We ran LDA on BePbGe₂P₄ in No. 82 and found that its calculated band gap is 0.0 eV. We ran HSE06 on La₂Si in No. 63 and found that its calculated band gap is 0.0 eV.